At the HSE06 level, the Ta_Hf–H_i pair in ordered Hf0.5Zr0.5O2 in Pc, No. 7 (polar orthorhombic phase, Hf and Zr in alternate (001) planes, charge -1, spin 1/2, about C1 symmetry, nucleus: Zr with 7 O at 2.03 to 2.27 Å, 3.42 Å from the atom with the most spin) (remark: hardly checked against measurements for such a metal; the isotropic part is numerically unsure by about 3 MHz; the isotropic part lacks core polarization) shows an isotropic ⁹¹Zr hyperfine coupling a of -9.74 MHz. According to DD-PBE0 on HSE06 geometries, Al on Zr's site next to C on O's site in monoclinic ZrO2 in P21/c (charge 0, spin 1/2, on the O site with 3 Zr at a mean 2.09 Å, about C1 symmetry, nucleus: Zr with 7 O at 2.06 to 2.29 Å and 1 C at 2.78 Å, 2.78 Å from the atom with the most spin) (remark: this charge is never the stable one; the isotropic part is numerically unsure by about 3 MHz; the isotropic part lacks core polarization) has an isotropic ⁹¹Zr hyperfine coupling a of 12.1 MHz.